Within DFT-r2SCAN, monoclinic La3 Sn4 Sr2 (P21/c) is found to have a cell volume per atom of 34.9 Å³/atom.
rhombohedral Fe1 La2 Si1 (R3m) was studied in r²SCAN+rVV10, where its cell volume per atom equals 28.2 Å³/atom.
Within DFT-r2SCAN, ScMnPdPt (Pmmm) is found to have a cell volume per atom of 16.1 Å³/atom.
Within r²SCAN+U, triclinic Ag2 Cd1 Cl6 Cu1 (P1) is found to have a cell volume per atom of 22.6 Å³/atom.